First-principles data

Calculations on Ba15LuHf16O48 (Cm) with r2SCAN0 yield a formation energy of -3.67 eV per atom.
Calculations on Ta2Ni5 (Ibam) with r²SCAN yield a volume of 12.4 Å³ per atom.
Calculations on InSb3S6 (Cmc21) (ISPIN = 1) with HSE06+D3 yield a theoretical least direct gap of 2.02 eV and a density of 4.58 g/cm³.
With r2SCAN+rVV10, we obtain for YHf2N3 (P-3m1) an elongation of the equilibrium shape of 1, a flatness of the equilibrium shape of 1.006, a mean surface energy of the equilibrium shape of 1.89 J/m², a formation energy of a 5 nm particle of -1.823 eV per atom and a sphericity of the equilibrium shape of 0.85.
With r²SCAN, we obtain for the (210) surface of CsCl-type IrGa (Pm-3m) a surface energy of 1.42 J/m².
With r2SCAN+rVV10, we obtain for Ca8Tm4CuIn4Se20 (P1) (ISPIN = 1) a density of 5.49 g/cm³ and a states at Fermi level of 0.13 per eV per atom.
Calculations on MgNiIr (Imma) with r²SCAN (remark: the magnetic order is undecided) yield a largest atomic moment of 0.05 μB, a magnetisation of 0.02 T, a size of the spin polarisation at Fermi level of 0.00 % and a lead of parallel spins over the best other order of 0.0 meV per magnetic atom.
With r²SCAN, we obtain for the Ni4Si5 (20-23) surface (P63/mmc) (ISPIN = 1) a surface energy of 1.64 J/m².
With r2SCAN, with the LDA for the positron, we obtain for CuAl2-type FeGe2 a positron lifetime in the perfect crystal of 127.4 ps.
Calculations on a neutral S vacancy defect (Vac_S) in Al2GeS (I-42d) with r2SCAN+rVV10 with the RPA's correction yield an energy of a vacancy of S with the RPA's correction of 4.41 eV.
With r²SCAN, we obtain for Y2S3 (Fddd) a net magnetic moment of 0.00 μB per atom.
Calculations on Na3CuF6 (R-3) with r2SCAN+U+rVV10 (remark: the magnetic order is undecided) yield a largest atomic moment of 1.24 μB, a magnetisation of 0.00 T and a lead of parallel spins over the best other order of 0.0 meV per magnetic atom.